First-principles data

| Compound | Space group | Theory | Refractive index (RI) | Optical birefringence |
|---|---|---|---|---|
| Ca3PbTi8F40 | Cm, #8 | PBE0, of the electrons alone, at long wavelengths | 1.459 | 0.012 |
| tritantalum pentanitride | Cmcm, #63 | r2SCAN, of the electrons alone, at long wavelengths | 3.068 | 0.086 |
| calcium fluosilicate | Fm-3m, #225 | r2SCAN, of the electrons alone, at long wavelengths | 1.336 | 0.000 |
| Fr3As2Cl9 | Pnma, #62 | r2SCAN, of the electrons alone, at long wavelengths | 1.945 | 0.018 |